Computed values

compound & space group & theory & computed E_g^dir [eV] \\
\hline
C₂La₂N₄O & #15 & r²SCAN+rVV10 & 3.84 \\